First-principles data

compound; space group; system; functional; remark; result
GaNHF; P-3m1; (0001) slab; HSE06, as a correction to r2SCAN+rVV10; -; "HSE06 ionization potential 12.49 eV; hybrid-functional (HSE06) electron affinity at the most stable facet 8.41 eV"
Gd2MgHfO6; P21/c; (111) surface, against: GaAs; HSE06, as a correction to r2SCAN; -; "HSE06 ionization potential 7.62 eV; electron affinity (EA) from the HSE06 hybrid functional 1.28 eV"
Zn4Ta2O9; P-3c1; (0001) surface, against: CdTe; HSE06, as a correction to r2SCAN+rVV10; -; "HSE06 ionization potential 7.02 eV; electron affinity (EA) from the HSE06 hybrid functional 2.26 eV"
MgCdGe2N4; Pc; (010) slab, against: water; HSE06, as a correction to r2SCAN+rVV10; -; "HSE06 ionization potential 6.32 eV; electron affinity (EA) from the HSE06 hybrid functional 3.26 eV"
chalcopyrite LiGaTe2; I-42d; (110) surface, against: water; HSE06, as a correction to r2SCAN+rVV10; -; "HSE06 ionization potential 5.89 eV; electron affinity (EA) from the HSE06 hybrid functional 3.39 eV"
Li2CdSnS4; Pmn2_1; (110) slab; HSE06, as a correction to r2SCAN+rVV10; -; "HSE06 ionization potential 6.58 eV; electron affinity (EA) from the HSE06 hybrid functional 3.38 eV"
BaMoO4; Pnma; (210) surface, against: GaAs; HSE06, as a correction to r2SCAN+U; the crystal distorts in a learned potential; "HSE06 ionization potential 8.82 eV; electron affinity (EA) from the HSE06 hybrid functional 2.92 eV"
Li3YIn2S6; C2/m; (131) surface, atoms: as cut, against: water; HSE06, as a correction to r2SCAN+rVV10; -; "HSE06 ionization potential 5.48 eV; electron affinity (EA) from the HSE06 hybrid functional 2.60 eV"